Simulation summary

According to LDA, Ba₂Bi₂O₂Te₂S (C2/m, no. 12) (remark: doubtful: it includes the strain energy of another functional's geometry) has an energy of mixing from Ba2Bi2O2S3 and Ba2Bi2O2Te3 in the C2/m structure of -19.45 meV/atom.
At the SevenNet-0 (machine-learned potential) level, Ba₂Bi₂O₂TeS₂ (C2/m, no. 12) (remark: doubtful: the cell and its end members may not have kept one structure) shows an energy of mixing from Ba2Bi2O2S3 and Ba2Bi2O2Te3 in the C2/m structure of 35.25 meV/atom.